Calculated properties

Calculations on CrCu3 (Pm-3m) with hybrid DFT (HSE06) (remark: not the ground state) yield a magnetic moment per atom of 1.16 μB/atom.